Calculated properties

PBEsol ΔSCF on r2SCAN+rVV10 geometries run on Ta(110) (clean surface), surface Ta atom (bonded to 10 Ta, and to 2 Cl of the adsorbate; 0.1 Å above the adsorbate-free surface's top heavy atom; one of 2 alike) beside reacted TaCl5 (split into Cl3Ta (on Ta) and 2 × Cl (on Ta)), areal coverage of 0.81 per square nanometer (remark: its lab check passed, but had no case like this; other products may be lower) finished: Ta 4f7/2 binding energy (referenced to the Fermi level, calibrated to one measured line) = 22.17 eV, Ta 4f7/2 BE shift from the substrate signal = 0.61 eV